non-crystalline In-Ga oxide of metal composition In:Ga = 1:1, O atom (bonded to 1 In and 2 Ga at 1.82 to 2.18 Å), sample 3, generated by quenching, no defect introduced / LAK on r2SCAN geometries (remark: such values missed their lab check; a learned potential made the glass) / ¹⁷O C_Q 4.26 MHz